Simulation summary

crystal & symmetry & case & method & adsorption energy of atomic hydrogen on a surface anion [eV] \\
\hline
rhombohedral Ba$_{2}$MnB$_{6}$O$_{12}$ & #148 & (01$\bar{1}$5)-oriented surface & r²SCAN & 1.76 \\
M'-thulium orthotantalate & - & (010)-oriented surface & r²SCAN & 1.56 \\
perovskite ErVO$_{3}$ & - & (121)-oriented surface, on: anion & r²SCAN & -0.02 \\
rhombohedral Bi$_{6}$MoO$_{12}$ & #148 & (11$\bar{2}$0)-oriented surface & r²SCAN & -0.08 \\
NaNd3MnTi3O12 & P1 & (1-12) surface & r²SCAN+U & -0.37 \\
triclinic Mg$_{9}$V$_{10}$O$_{24}$ & #2 & (001)-oriented surface & r²SCAN+U & -0.50 \\
triclinic Bi$_{25}$FeO$_{39}$ & #1 & (010)-oriented surface & r²SCAN+U & -0.81 \\
cubic manganese(II) chromite & #227 & (100)-oriented surface & r²SCAN+U & 0.26 \\
monoclinic Fe$_{2}$Ge$_{3}$O$_{8}$ & #12 & (100)-oriented surface & r²SCAN+U & 1.34 \\
spinel cadmium iron oxide & - & (100)-oriented surface & r²SCAN+U & -1.16 \\
orthorhombic Gd$_{2}$TiO$_{5}$ & #62 & (100)-oriented surface, on: anion & r²SCAN+U & -0.04 \\
AgV2O6 & P-1 & (01-1) surface & r²SCAN+U & -1.83 \\
MgV2O5 & Cmcm & (010) surface, on: anion & r²SCAN+U & -0.59 \\
monoclinic Mg$_{4}$VO$_{5}$ & #12 & (31$\bar{2}$)-oriented surface, on: anion & r²SCAN+U & 1.77 \\
scheelite-type strontium molybdate(VI) & - & (001)-oriented surface & r²SCAN & 0.82 \\
LuMoO4 & C2/c & (010) surface & r²SCAN+U & -0.75 \\
orthorhombic YMnO3 & Pnma & (121) surface, on: anion & r²SCAN+U & -1.53 \\
Y3CoO6 & Cmc21 & (110) surface & r²SCAN & -0.89 \\
perovskite DyVO$_{3}$ & - & (100)-oriented surface & r²SCAN+U & 0.04 \\
triclinic Mn$_{13}$Fe$_{11}$O$_{32}$ & #2 & (01$\bar{3}$)-oriented surface & r²SCAN+U & -0.93 \\
triclinic copper(II) metavanadate & #2 & (101)-oriented surface, on: anion, u: V 0.1 & r²SCAN+U with 0.1 eV on V & -0.73 \\
monoclinic ferrous titanate & #9 & (010)-oriented surface & r²SCAN+U & -0.27 \\
orthorhombic distrontium cerium oxide & #55 & (111)-oriented surface & r²SCAN & -0.38 \\
trigonal BaNiTeO$_{6}$ & #149 & (0001)-oriented surface, on: anion & r²SCAN+U & -2.09 \\